corundum (alumina), complex of Ge at the Al position and Si at the Al position (GeAl–SiAl), charge -1, spin 1/2, about C3 symmetry, nucleus: Al with 6 O at 1.84 to 2.01 Å, 4.47 Å from the atom with the most spin, mean of 3 alike by HSE06 hybrid DFT (remark: this charge is never the stable one; the isotropic part lacks core polarization) => a_iso(²⁷Al) 5.32 MHz, b(²⁷Al) = (A_∥ − A_iso)/2 0.57 MHz
wurtzite aluminum nitride, complex of Ti at the Al position and Y at the Al position (TiAl–YAl), charge -1, spin 1, about Cs symmetry, nucleus: Al with 4 N at 1.84 to 1.90 Å, 3.15 Å from the atom with the most spin, mean of 2 alike by HSE06 hybrid DFT (remark: the isotropic part lacks core polarization) => a_iso(²⁷Al) 5.92 MHz, b(²⁷Al) = (A_∥ − A_iso)/2 0.61 MHz